Simulation summary

Formula & Space group & Theory & Remark & Result \\
\hline
BaMoSe$_4$ & I4$_1$/a & TASK & - & reciprocal of the direction-averaged inverse hole effective mass 1.014 m0 \\
Sn2Te5 & C2/m & WC & - & reciprocal of the direction-averaged inverse hole effective mass 0.117 m0 \\
CaSiP$_2$O$_8$ & C2/m & r2SCAN+D3(BJ)-ATM & doubtful & reciprocal of the direction-averaged inverse hole effective mass 1.746 m0 \\
CsRbMg2Bi2 & P4mm & DFT-r2SCAN & - & reciprocal of the direction-averaged inverse hole effective mass 0.436 m0 \\
MgZn$_4$S$_2$Se$_3$ & R3m & SG4 & - & reciprocal of the direction-averaged inverse hole effective mass 0.326 m0 \\
SrSbO$_3$ & R$\bar{3}$ & BEEF-vdW & - & reciprocal of the direction-averaged inverse hole effective mass 0.962 m0; maximum zone-centre phonon frequency ω$_{max}$ of the modelled cell 572.3 cm⁻¹ \\
Sc$_5$GaN$_6$ & P2/m & BLYP & - & reciprocal of the direction-averaged inverse hole effective mass 0.397 m0 \\
CsIrSe$_2$ & R$\bar{3}$m & MGGAC & - & reciprocal of the direction-averaged inverse hole effective mass 0.855 m0 \\
LiAg2SbS4 & I-4 & DFT-PBEsol & - & reciprocal of the direction-averaged inverse hole effective mass 0.414 m0; Hill shear modulus 13.51 GPa; VRH Young's modulus 36.94 GPa; C$_{11}$ 58.98 GPa; C$_{12}$ 44.35 GPa \\
Na$_2$HPS$_4$ & P1 & TASK & - & reciprocal of the direction-averaged inverse hole effective mass 1.812 m0 \\
Na$_2$CdTiO$_4$ & I$\bar{4}$ & DFT-PBEsol & - & reciprocal of the direction-averaged inverse hole effective mass 2.743 m0; Hill shear modulus 21.18 GPa; VRH Young's modulus 57.31 GPa; C$_{11}$ 89.24 GPa; C$_{12}$ 49.35 GPa; C$_{13}$ 58.68 GPa \\
Ba3Sr5Si16 & Pm & DFT-PBEsol & - & reciprocal of the direction-averaged inverse hole effective mass 0.435 m0; Hill shear modulus 19.29 GPa; VRH Young's modulus 48.80 GPa; maximum zone-centre phonon frequency ω$_{max}$ of the modelled cell 487.6 cm⁻¹; ΔE$_{mix}$ vs. Pnma BaSi$_2$ and Pnma SrSi$_2$ 26.66 meV atom⁻¹; Poisson's ratio ν$_H$ in the Hill approximation 0.265 \\
HgMg$_5$S$_4$Te$_2$ & R3 & DFT-r2SCAN & - & reciprocal of the direction-averaged inverse hole effective mass 0.866 m0 \\
PtTeI$_2$ & P2$_1$/m & SCAN+rVV10 & - & reciprocal of the direction-averaged inverse hole effective mass 0.669 m0 \\
Fr$_2$AsOClF$_4$ & I4mm & DFT-r2SCAN & doubtful & reciprocal of the direction-averaged inverse hole effective mass 5.090 m0 \\
SrCaCdS3 & C2/c & rev-vdW-DF2 & - & reciprocal of the direction-averaged inverse hole effective mass 0.730 m0 \\
BaMgS$_2$O$_8$ & R$\bar{3}$ & r2SCAN+D3(BJ) & - & reciprocal of the direction-averaged inverse hole effective mass 2.867 m0 \\
LiGaSe2 & P-4m2 & DFT-r2SCAN & doubtful & reciprocal of the direction-averaged inverse hole effective mass 0.526 m0 \\
ordered Ba$_{0.75}$Ca$_{0.25}$S & Cmmm & DFT-r2SCAN & - & reciprocal of the direction-averaged inverse hole effective mass 0.596 m0; maximum zone-centre phonon frequency ω$_{max}$ of the modelled cell 253.8 cm⁻¹ \\
FrCsBaSrF$_6$ & F$\bar{4}$3m & AM05 & doubtful & reciprocal of the direction-averaged inverse hole effective mass 1.448 m0 \\
In$_2$Al$_3$P$_2$Sb$_3$ & R3m & HSEsol & doubtful: the gap is so narrow that the bands may be inverted & reciprocal of the direction-averaged inverse hole effective mass 0.191 m0 \\
BaSrAlGa$_3$O$_8$ & P3 & DFT-r2SCAN & doubtful & reciprocal of the direction-averaged inverse hole effective mass 2.192 m0 \\
CsAsTe$_2$ & R3m & PBEsol+D3(BJ) & - & reciprocal of the direction-averaged inverse hole effective mass 0.870 m0 \\
NaGeCl$_3$ & R3c & GAM & - & reciprocal of the direction-averaged inverse hole effective mass 1.187 m0; Hill shear modulus 3.99 GPa; VRH Young's modulus 10.43 GPa; C$_{11}$ 15.07 GPa; C$_{12}$ 8.06 GPa \\
MgCdZn$_2$Te$_4$ & Cm & optPBE-vdW & - & reciprocal of the direction-averaged inverse hole effective mass 0.221 m0 \\
RbAlBr6 & P1 & DFT (LDA) & doubtful & reciprocal of the direction-averaged inverse hole effective mass 2.168 m0 \\
Cd$_2$GeS$_4$ & I$\bar{4}$2m & DFT-r2SCAN & - & reciprocal of the direction-averaged inverse hole effective mass 0.865 m0 \\
Li2HgGeS2Te2 & C2 & optPBE-vdW & doubtful & reciprocal of the direction-averaged inverse hole effective mass 0.416 m0 \\
NaSnGaF$_6$ & P312 & mBEEF & - & reciprocal of the direction-averaged inverse hole effective mass 1.128 m0 \\
ordered GaTe$_{0.75}$Se$_{0.25}$ & P3m1 & GLLB-SC & - & reciprocal of the direction-averaged inverse hole effective mass 0.306 m0 \\
ordered AlP$_{0.4}$As$_{0.6}$ & I$\bar{4}$m2 & r2SCAN-L & - & reciprocal of the direction-averaged inverse hole effective mass 0.344 m0 \\
Cd$_2$PbS$_2$Te & Imm2 & mBEEF & - & reciprocal of the direction-averaged inverse hole effective mass 0.913 m0 \\